formula & symmetry & case & functional & remark & result \\
\hline
Cd2AsCl (11-20) surface & R3m & 6.6 Å thick layer & DFT (PBEsol) & - & ionization potential (IP) 5.36 eV \\
Bi2SSeTe & R3m & freestanding sheet, 1L nanosheet & HSE06@PBE & doubtful & CBM depth below vacuum 4.74 eV \\
CoNiCu (11-20) surface & P3m1 & 3.7 Å thick layer & DFT (PBEsol) & - & surface energy σ 2.46 J m⁻² \\
B1 lutetium monosulfide & - & - & PBE+D3(BJ) & - & density of states N(E) averaged over approximately E_F ± 0.4 eV 0.375 states/eV per atom; modulus of rigidity (Hill average) 51.11 GPa; E_Hill 133.3 GPa; elastic constant C11 300.4 GPa; elastic constant C12 19.83 GPa; elastic constant C44 21.86 GPa \\
Ga5AsSb4 (100) surface & Imm2 & 4.3 Å thick layer & WC & - & CBM depth below vacuum 3.75 eV \\
YCd2 & P6/mmm & (11-20) surface, 9.9 Å film & DFT (PBE) & - & surface energy σ 1.00 J m⁻² \\
Al3P2As & P3m1 & (11-20) surface, 3.9 Å film & r2SCAN meta-GGA & - & ionization potential (IP) 6.16 eV \\
PtAgCu3 (11-20) surface & R3m & 4.1 Å thick layer & DFT (PBE) & - & calculated E_gap 0.00 eV \\